Calculated properties

Task: estimate the r²SCAN+D3(BJ) result for TaNb₃Se₈ in R3m (remark: doubtful: the cell and its end members may not have kept one structure).
Answer: mixing energy relative to TaSe₂ and NbSe₂ in the R3m structure -5.575 meV per atom

Task: estimate the rVV10 result for Ta₃NbSe₈ in R3m (remark: doubtful: the cell and its end members may not have kept one structure).
Answer: mixing energy relative to TaSe₂ and NbSe₂ in the R3m structure -2.808 meV per atom